Crystal & Case & Functional & Remark & E$_{seg}$ relative to a substitutional site in bulk Cu (negative if bound) [eV] \\
\hline
Mg at the fcc Cu Σ7 (321)[-111] symmetric tilt GB & solute at the Cu site with the most free volume, 1 atom per 0.96 nm² & r²SCAN & this method missed its lab check & -0.65 \\